When a (11-20) thin film of ordered Cd0.5Hg0.5S (~8 Å thick ({110} of the parent cubic lattice), outermost S replaced by Se) is calculated with LDA, the conduction band minimum below the vacuum level is 4.81 eV.
We ran MACE-MPA-0+D3(BJ) (machine-learned potential) on a neutral Cl monovacancy in Cs2NaAlCl6 (No. 225) (30-atom cell, chemical potentials of the pure elements) and found that its formation enthalpy is 3.24 eV.
We ran PBE on Nb on the Ti site (site 1 of 3) in HfTi5N6 (No. 2) (1/15 substitution) and found that its DOS near EF (about ±0.4 eV) is 0.415 states/eV per atom.
When the (110) surface of VNbN2 (Cmc21) (7.9 Å film) is calculated with PBE (remark: doubtful: it includes the strain energy of another functional's geometry), the specific surface energy is 2.77 J m-2.
We ran PET-MAD-S 1.6 (machine-learned potential) on the (100) surface of NaAlSi (P4/nmm) (12.3 Å film) and found that its specific surface energy is 0.70 J m-2.
We ran PBEsol on D03 FeCo3 and found that its average volume per atom is 10.7 A^3/atom.
When B on the Si site in low cristobalite (SiO2) (1/8 substitution) is calculated with PBEsol, the total magnetization of the cell is 1 μB and the largest local magnetic moment (spin contribution) is 0.191 μB.
When the (100) surface plane of Rh2O3(II)-type In2O3 (4.0 Å thick layer) is calculated with vdW-DF-C09 (remark: doubtful: it includes the strain energy of another functional's geometry), the specific surface energy is 1.49 J m-2.
When the (100) surface plane of ordered W0.5Mo0.5Si2 (No. 12) (7.9 Å thick layer) is calculated with PBE, the work function φ is 4.48 eV.
When the (110) surface plane of RuIrSi2 (No. 123) (6.3 Å thick layer) is calculated with r2SCAN (remark: doubtful), the DOS near EF (about ±0.2 eV) is 0.343 states/eV per atom.
When a (001) thin film of SrS (roughly 9 Å in thickness, outermost Sr sites occupied by Ba) is calculated with r2SCAN, the calculated VBM–CBM gap is 2.31 eV.
We ran PBE+D3 on Ca3Hg3As2P (No. 189) and found that its DOS near EF (about ±0.4 eV) is 0.383 states/eV per atom.
In the lab, ZrO2 (monoclinic, P21/c) shows a mean surface energy of 3.4 J/m² (surface enthalpy, anhydrous surface, averaged over facets, calorimetry on nanoparticles). We ran r2SCAN+rVV10 on the (010) surface plane of monoclinic ZrO2 (No. 14) (5.2 Å thick layer) (remark: doubtful: it includes the strain energy of another functional's geometry) and found that its specific surface energy is 2.76 J m-2.
When a 2D sheet of Pb4SO3 is calculated with SCAN (remark: doubtful: it includes the strain energy of another functional's geometry), the E_mix (reference: PbO and PbS sheets of the same type) is 145.0 meV per atom.
We ran PBE+D3 on the (010) surface plane of Hg2ZnTe3 (No. 44) (13.8 Å thick layer) and found that its calculated VBM–CBM gap is 0.79 eV.
We ran SevenNet-l3i5 (machine-learned potential) on a neutral Al self-interstitial in AlCl3 (No. 167) (32-atom simulation cell, Cl-rich chemical potentials) and found that its formation enthalpy is 7.49 eV.